First-principles data

Calculations on the reaction aniline → NHPh* + H* (by N-H scission, opening one of the surface's Si-O bonds) on alpha-cristobalite SiO$_2$(101) with 4.9 surface hydroxyls per nm² present as single silanols (A = 1.63 nm², P = 10 Pa) with transition-state theory on rev-vdW-DF2//r2SCAN+rVV10 (remark: this method missed its lab check on sticking probabilities; with estimated vibrations) yield a log10 of the rate constant from the adsorbed state in s⁻¹ at 250 °C of -6.8.
Calculations on the reaction RuO4 → RuO4* (in which the surface's Si-N bond parts) at a full inhibitor layer of 2,2,6,6-tetramethyl-3,5-heptanedione (enol) (bound by Hthd + NH2* → C11H19O2* + NH3; 1.7 per nm²), less one molecule per cell, on a-Si$_3$N$_4$ with 4.3 NH$_2$/nm² and 4.3 NH/nm² (A = 1.16 nm², P = 10 Pa) with transition-state theory on HSE06-D3(BJ)//r2SCAN+rVV10 (remark: not checked against measurements; from a constrained structure, not a true saddle; its edge-sharing tetrahedra may be unusually reactive; one patch of a glass that a learned potential made; the reference layer relaxed to a lower form; the slab has a lower form; with estimated vibrations) yield a log10 of the rate constant from the adsorbed state in s⁻¹ at 250 °C of -26.0.
Calculations on the reaction HfCp(OMe)3 → Hf(C5H5)(OMe)2* + OMe* (with one of the surface's OH pulled off it and onto the Hf; HfCp(OMe)3 = (cyclopentadienyl)trimethoxohafnium) on hydroxylated ZrO$_2$($\bar{1}$11) in the monoclinic phase, with 4.5 bridging OH/nm² (A = 1.33 nm², P = 10 Pa) with transition-state theory on HSE06-D3(BJ)//r2SCAN+rVV10 (remark: r2SCAN+rVV10 missed its lab check on sticking probabilities; includes a rearrangement of the surface; with estimated vibrations) yield a log10 of the rate constant from the adsorbed state in s⁻¹ at 250 °C of 3.3.
With transition-state theory on ωB97M-V//r2SCAN+rVV10, we obtain for the reaction [C6H5N]H* + HfCp(NMe2)3 → [C6H5N]Hf(C5H5)(NMe2)2* + HNMe2 (HfCp(NMe2)3 = (cyclopentadienyl)tris(dimethylamido)hafnium) at a full inhibitor layer of aniline (bound by aniline + OH* → C6H6N* + H2O; 4.2 per nm²), less one molecule per cell, on a-HfO$_2$ (6.7 OH/nm²) (A = 1.19 nm², P = 10 Pa) (remark: not checked against measurements; an unconfirmed saddle; one patch of a glass that a learned potential made; with estimated vibrations) a log10 of the rate constant from the adsorbed state in s⁻¹ at 250 °C of -5.8.
With transition-state theory on optB88-vdW//r2SCAN+rVV10, we obtain for the reaction [C5H6O2]H* + Ru(EtCp)(NC4H4) → [C5H6O2]Ru(NC4H4)* + EtCpH (Ru(EtCp)(NC4H4) = (ethylcyclopentadienyl)(pyrrolyl)ruthenium) at a full inhibitor layer of acetylacetone (enol) (bound by Hacac → C5H7O2* + ½ H2; 2.5 per nm²) on clean Ru(0001) (A = 1.57 nm², P = 10 Pa) (remark: not checked against measurements; from a constrained structure, not a true saddle; with estimated vibrations) a log10 of the rate constant from the adsorbed state in s⁻¹ at 250 °C of -22.6.
With transition-state theory on optB88-vdW//r2SCAN+rVV10, we obtain for the reaction MoOF5* + H2 → MoHF5(OH)* on amorphous TiO2 with 4.1 OH per nm², carrying the product of O-H* + MoF6 → O-MoF5* + HF (with that O pulled off the surface in the product's settled form) (1.46 nm² cell, gas at 10 Pa) (remark: not checked against measurements; one patch of a glass that a learned potential made; the precursor's own reaction is doubtful; the reference surface relaxed to a lower form; with estimated vibrations) a log10 of the rate constant from the adsorbed state in s⁻¹ at 250 °C of -11.9.
Calculations on the reaction [C4H9S]* + MoCl5 → Cl* + [C4H9S]MoCl4 at a full inhibitor layer of butanethiol (bound by BuSH + OH* → C4H9S* + H2O; 5.6 per nm²), less one molecule per cell, on Cu$_2$O(100) model of the Cu native oxide, with 5.6 bridging OH sites per nm² (A = 1.43 nm², P = 10 Pa) with transition-state theory on HSE06-D3(BJ)//r2SCAN+rVV10 (remark: not checked against measurements; from a constrained structure, not a true saddle; its electronic state is in doubt; the products lie above the transition state; with estimated vibrations) yield a log10 of the rate constant from the adsorbed state in s⁻¹ at 400 °C of 2.7.
Calculations on the reaction [S]* + Ta(NtBu)(NMe2)3 → NMe2* + [S]Ta(NtBu)(NMe2)2* (Ta(NtBu)(NMe2)3 = (tert-butylimido)tris(dimethylamido)tantalum) at a full inhibitor layer of butanethiol (bound by BuSH → C4H9* + S* + ½ H2; 2.7 per nm²) on clean W(110) (A = 1.48 nm², P = 10 Pa) with transition-state theory on optB88-vdW//r2SCAN+rVV10 (remark: not checked against measurements; from a constrained structure, not a true saddle; with estimated vibrations) yield a log10 of the rate constant from the adsorbed state in s⁻¹ at 250 °C of -8.7.